Calculations on Ag2CdSiS4 [Pna21] with DFT-r2SCAN yield a modulus of elasticity in shear of 16 GPa and an E of 44 GPa.
With DFT-r2SCAN, we obtain for tetragonal KAuSe2 [P4/mbm] a modulus of elasticity in shear of 12 GPa and an E of 31 GPa.
Calculations on tetragonal MgCdSe2 [I-42d] with r²SCAN+rVV10 yield a modulus of elasticity in shear of 16 GPa and an E of 43 GPa.
With r²SCAN+rVV10, we obtain for γ-LiBO2 a modulus of elasticity in shear of 121 GPa and an E of 294 GPa.